Calculated properties

Within transition-state theory on optB88-vdW//r2SCAN+rVV10, bis(ethylcyclopentadienyl)ruthenium adsorbed on a full inhibitor layer of butyltrihydroxysilane (bound by Si(nBu)(OH)3 + H* → SiC4H11O2* + H2O; 2.8 per nm²) on amorphous SiO2 with 4.1 OH per nm² (1.45 nm² cell) (remark: not checked against measurements; one patch of a glass that a learned potential made; the slab has a lower form; with estimated vibrations) is found to have an activation energy for molecular desorption from the Arrhenius equation at 250 °C of 1.10 eV, a log10[k_des,mol (s⁻¹)] at 150 °C of 5.1, a log10[k_des,mol (s⁻¹)] at 250 °C of 7.6 and a log10[k_des,mol (s⁻¹)] at 350 °C of 9.3.